Simulation summary

Calculations on monoclinic ordered InSe0.75S0.25 (Pm, No. 6) with r2SCAN+D3(BJ) yield an orientationally averaged effective hole mass (harmonic average) of 0.250 mₑ, a highest zone-center phonon frequency of the computed cell of 279.7 cm-1 and an E_mix (ref. InS and InSe, both R-3m) of 3.095 meV atom⁻¹.